crystal; case; functional; remark; binding energy (positive if bound) relative to 3 separate atoms of interstitial H 8.3 Å into the Si0.75Ge0.25 (Fermi level at the CBM of Si0.75Ge0.25) [eV]
V_SiH_3 complex near the SiO2/Si0.75Ge0.25(001) interface with the Si0.75Ge0.25 strained to Si; z = 3.5 Å into Si0.75Ge0.25, with z = 0 at interface 1; r2SCAN; "one site in one model; a nearby site is lower; a lower state of another sort isn't counted; not checked against measurements"; 5.63